{"compound": "yttrium orthoaluminate", "space_group": "Imma", "method": "GGA-PBE", "remark": "doubtful: it includes the strain energy of another functional's geometry", "energy relative to the R-3c structure [meV/atom]": -2.24}